r2SCAN run on AgNi2O4 (P2/m) finished: energy of formation = -0.83 eV per atom
r2SCAN run on monoclinic CoLi2N (C2/m) finished: largest atomic moment = 1.63 μB, magnetisation = 0.00 T, lead of parallel spins over the best other order = -72 meV per magnetic atom
r2SCAN run on tetragonal Ir2Co8Mn5Si5 (I4/m), dilute Cu solute finished: heat of solution of Cu = 0.96 eV, heat of solution of Cu at saturation = 0.96 eV, change of volume by one atom of Cu = 0.1 Å³, excess of the heat at saturation over that from the element = 0.00 eV
r2SCAN run on RuTaO4 (I41md) finished: density = 8.54 g/cm³, energy above competing phases = 33 meV/atom, cohesive energy = 6.49 eV/atom, states at Fermi level = 0.08 per eV per atom
r2SCAN run on calcite LuBO3 (R-3c) finished: net moment = 0.00 μB per atom
r2SCAN run on YbPdInGa (Pnma), (001) surface (remark: on (001), next to Ga, In and Yb) finished: energy of H2's fragments side by side in r2SCAN = -0.34 eV
r2SCAN run on MnAl30HfO48 (P1) (remark: the magnetic order is undecided) finished: net moment = 0.06 μB per atom
the study of adsorption in HSE06+D4 (starting from r²SCAN's structures) run on AlSbO4 (P21/c), (010) surface, slab: large finished: adsorption energy of OH by HSE06+D4 = 1.32 eV